{"formula": "AlAuOSe", "sg": "Cmme, no. 67", "xc": "HSE", "density of states within about 0.2 eV of the Fermi level [states/eV per atom]": 0.069}
{"formula": "AgAuCa2Te6Y2", "sg": "Amm2, no. 38", "case": "(001) biaxial strain, ε = -1%", "xc": "r²SCAN", "energy relative to the unstrained cell [meV/atom]": 1.417, "mean in-plane stress, positive in tension [GPa]": -0.775}